## amorphous In-Ga-O with In:Ga = 1:1, In atom (bonded to 5 O; 2.77 Å from the defect) at interstitial H (charge -1; as a hydroxyl; nearest metals Ga at 2.5 Å, In at 2.6 Å, In at 2.8 Å, In at 2.9 Å and In at 3.0 Å)
r2SCAN meta-GGA results
remark: such values missed their lab check, which had only other elements; a learned potential made the glass; metals trap two of the electrons, and in HSE06 such forms are almost never as stable as charge +1; includes a lasting rearrangement of the glass; the sign means little, as η is near 1
quadrupole coupling C_Q of ¹¹⁵In: -275 MHz
field-gradient asymmetry η: 0.93

## amorphous InGaZnO4 of low density (5.53 g/cm³), In atom (bonded to 5 O; 3.47 Å from the defect) at interstitial H (charge +1; as a hydroxyl; nearest metals Ga at 2.4 Å, In at 2.7 Å, Ga at 2.8 Å, Zn at 2.9 Å and In at 3.5 Å)
LAK on r2SCAN geometries results
remark: such values missed their lab check, which had only other elements; a learned potential made the glass
quadrupole coupling C_Q of ¹¹⁵In: -254 MHz

## amorphous In-Ga-O with In:Ga = 3:1, In atom (bonded to 6 O at 2.09 to 2.21 Å), quenched sample no. 1, free of defects
r2SCAN meta-GGA results
remark: such values missed their lab check, which had only other elements; a learned potential made the glass
quadrupole coupling C_Q of ¹¹⁵In: 137 MHz
field-gradient asymmetry η: 0.40

## non-crystalline In–Ga–Zn oxide with [In]:[Ga]:[Zn] = 4:1:1, In atom (bonded to 5 O and 1 H; to 6 O without the defect; 2.25 Å from the defect) at an O vacancy holding one H (charge +1; as H on metal; the missing O was bonded to 3 In and 1 Zn; nearest metals In at 2.0 Å, In at 2.2 Å, Zn at 2.3 Å, In at 2.4 Å and Zn at 3.2 Å)
HSE06 on r2SCAN geometries results
remark: such values missed their lab check, which had only other elements; a learned potential made the glass; the sign means little, as η is near 1
quadrupole coupling C_Q of ¹¹⁵In: -265 MHz

## amorphous In-Ga-Zn oxide (In:Ga:Zn = 1:1:2), In atom (bonded to 5 O and 1 H; to 6 O without the defect; 2.28 Å from the defect) at an O vacancy holding one H (charge +1; as H on metal; the missing O was bonded to 1 In, 1 Ga and 2 Zn; nearest metals Zn at 1.9 Å, Zn at 1.9 Å, In at 2.3 Å, Ga at 2.9 Å and Ga at 3.6 Å)
r2SCAN meta-GGA results
remark: such values missed their lab check, which had only other elements; a learned potential made the glass
quadrupole coupling C_Q of ¹¹⁵In: -384 MHz
field-gradient asymmetry η: 0.28

## amorphous In-Zn-O with In:Zn = 2:1, In atom (with a share of the trapped electrons; neighbours O at 2.12, 2.24, 2.31 and 2.32 Å; nearest metal In at 3.04 Å; 1.41 Å from the defect) at an O vacancy (charge 0; the missing O was bonded to 3 In; nearest metals In at 1.4 Å, In at 2.1 Å, In at 2.4 Å, In at 3.3 Å and In at 3.3 Å)
LAK on r2SCAN geometries results
remark: such values missed their lab check, which had only other elements; a learned potential made the glass
quadrupole coupling C_Q of ¹¹⁵In: -230 MHz
field-gradient asymmetry η: 0.46

## amorphous In-Zn-O with In:Zn = 1:5, In atom (bonded to 5 O at 2.07 to 2.15 Å), quenched sample no. 2, free of defects
r2SCAN with semicore states results
remark: such values missed their lab check, which had only other elements; a learned potential made the glass
quadrupole coupling C_Q of ¹¹⁵In: 143 MHz

## non-crystalline In–Ga–Zn oxide with [In]:[Ga]:[Zn] = 10:1:1, In atom (bonded to 6 O at 2.09 to 2.57 Å), quenched sample no. 1, free of defects
r2SCAN meta-GGA results
remark: such values missed their lab check, which had only other elements; a learned potential made the glass
quadrupole coupling C_Q of ¹¹⁵In: 205 MHz
field-gradient asymmetry η: 0.41